According to harmonic transition-state theory on optB88-vdW//rev-vdW-DF2, the reaction Al(CH3)2F* → Al(CH3)F* + CH3* on Al-terminated RuAl(100) (remark: the same calculation in rev-vdW-DF2 missed its lab check on barriers; the saddle has no imaginary mode on a rigid slab) has a log10 of the rate constant of the forward reaction in s⁻¹ at 200 °C of 5.5, a log10 of the rate constant of the forward reaction in s⁻¹ at 300 °C of 6.7, a log10 of the rate constant of the forward reaction in s⁻¹ at 400 °C of 7.6, a log₁₀(k_−1/s⁻¹), reverse step, per site with θ = 1 for each reacting adsorbate, T = 300 °C of 9.0 and a log10 of the reactive uptake coefficient per gas-surface collision at T = 300 °C of 0.0. According to harmonic transition-state theory on rev-vdW-DF2, the reaction CH* → C* + H* on Si-terminated TiSi(210) (axes b < c < a) (remark: this method missed its lab check on barriers) has a log10 of the rate constant of the forward reaction in s⁻¹ at 200 °C of -1.3, a log10 of the rate constant of the forward reaction in s⁻¹ at 300 °C of 1.2 and a log10 of the rate constant of the forward reaction in s⁻¹ at 400 °C of 3.0. According to harmonic transition-state theory on r2SCAN+rVV10//rev-vdW-DF2, the reaction Mo(CH2CHCHCH2)(CH2CHCHCH)* → Mo(CH2CHCHCH2)* + CH2CHCHCH* on Mo(110) (remark: the same calculation in rev-vdW-DF2 missed its lab check on barriers) has a log10 of the rate constant of the forward reaction in s⁻¹ at 200 °C of 3.7, a log10 of the rate constant of the forward reaction in s⁻¹ at 300 °C of 5.2, a log10 of the rate constant of the forward reaction in s⁻¹ at 400 °C of 6.2 and a log₁₀(k_−1/s⁻¹), reverse step, per site with θ = 1 for each reacting adsorbate, T = 300 °C of 3.6. At the harmonic transition-state theory on RPBE//rev-vdW-DF2 level, the reaction AlCpI2* → AlI2* + (Cp)* on Al/Ir-terminated IrAl(110) (remark: further bonds break past the saddle) shows a log10 of the rate constant of the forward reaction in s⁻¹ at 200 °C of 5.9, a log10 of the rate constant of the forward reaction in s⁻¹ at 300 °C of 7.2, a log10 of the rate constant of the forward reaction in s⁻¹ at 400 °C of 8.1, a log₁₀(k_−1/s⁻¹), reverse step, per site with θ = 1 for each reacting adsorbate, T = 300 °C of 6.2 and a log10 of the reactive uptake coefficient per gas-surface collision at T = 300 °C of 0.0. At the harmonic transition-state theory on RPBE//rev-vdW-DF2 level, the reaction TaCp(CO)* → Ta(Cp)* + CO* on Al-terminated Al3Ta(110) (remark: a much lower path may exist; an earlier saddle may be higher) shows a log10 of the rate constant of the forward reaction in s⁻¹ at 200 °C of -4.3, a log10 of the rate constant of the forward reaction in s⁻¹ at 300 °C of -1.2, a log10 of the rate constant of the forward reaction in s⁻¹ at 400 °C of 1.0 and a log₁₀(k_−1/s⁻¹), reverse step, per site with θ = 1 for each reacting adsorbate, T = 300 °C of 5.0. According to harmonic transition-state theory on optB88-vdW//rev-vdW-DF2, CHCHO(a) → CHCO(a) + H(a) on the W(110) facet (remark: the same calculation in rev-vdW-DF2 missed its lab check on barriers) has a log10 of the rate constant of the forward reaction in s⁻¹ at 200 °C of 7.5, a log10 of the rate constant of the forward reaction in s⁻¹ at 300 °C of 8.5, a log10 of the rate constant of the forward reaction in s⁻¹ at 400 °C of 9.2 and a log₁₀(k_−1/s⁻¹), reverse step, per site with θ = 1 for each reacting adsorbate, T = 300 °C of 2.7. At the harmonic transition-state theory on RPBE//rev-vdW-DF2 level, the reaction Ru(CH3)Cp(CO)2* → Ru(cyclo[CCHCHCHCH])(CH3)(CO)2* + H* on Ru(0001) (remark: it probably has a faster way to split) shows a log10 of the rate constant of the forward reaction in s⁻¹ at 200 °C of 10.0, a log10 of the rate constant of the forward reaction in s⁻¹ at 300 °C of 10.4, a log10 of the rate constant of the forward reaction in s⁻¹ at 400 °C of 10.8, a log₁₀(k_−1/s⁻¹), reverse step, per site with θ = 1 for each reacting adsorbate, T = 300 °C of -1.2 and a log10 of the reactive uptake coefficient per gas-surface collision at T = 300 °C of -5.1. According to harmonic transition-state theory on rev-vdW-DF2, CH2C(CH)CH2(ads) → CH2C(C)CH2(ads) + H(ads) on Al-terminated θ-phase CuAl2(001) (remark: this method missed its lab check on barriers; the surface itself rearranges) has a log10 of the rate constant of the forward reaction in s⁻¹ at 200 °C of -2.9, a log10 of the rate constant of the forward reaction in s⁻¹ at 300 °C of 0.0, a log10 of the rate constant of the forward reaction in s⁻¹ at 400 °C of 2.0 and a log₁₀(k_−1/s⁻¹), reverse step, per site with θ = 1 for each reacting adsorbate, T = 300 °C of 2.8.